{"formula": "a-InGaZnO₄ at a low density of 5.53 g/cm³", "case": "O atom (bonded to 1 In, 1 Ga and 2 Zn; 2.94 Å from the defect) at interstitial H (charge +1; as a hydroxyl; nearest metals Zn at 2.5 Å, Zn at 2.5 Å, In at 2.8 Å, Zn at 3.4 Å and In at 3.5 Å)", "xc": "LAK on r2SCAN geometries", "remark": "such values missed their lab check; a learned potential made the glass", "¹⁷O quadrupole coupling constant (C_Q) [MHz]": -2.26}